Si0.5Ge0.5(100)-(2×1):H with one H per dimer atom, Cl atom (in Cl3Ti; bonded to Ti; one of 3 alike) of the adsorbed product of the step Si-H* + TiCl4 → Si-TiCl3* + HCl, adsorbed at a surface density of 0.82 × 10¹⁴ per cm² | r2SCAN ΔSCF on r2SCAN+rVV10 geometries (remark: not checked against measurements; one random arrangement of the alloy; the product may have lower forms) | initial-state part of the Cl 2p3/2 shift (relative to Cl bonded to Ti in gaseous TiCl4): -0.44 eV
hydroxylated hexagonal La2O3(0001), with 10.0 OH per nm², Cl atom (in Cl3Zr; bonded to Zr) of the adsorbed product of the step O-H* + ZrCl4 → O-ZrCl3* + HCl, coverage 0.83 per nm² | r2SCAN ΔSCF on r2SCAN+rVV10 geometries (remark: not checked against measurements; one of several forms of this termination; the surface is metastable, as it has a lower form; the product may have lower forms) | initial-state part of the Cl 2p3/2 shift (relative to Cl bonded to Zr in gaseous ZrCl4): -3.18 eV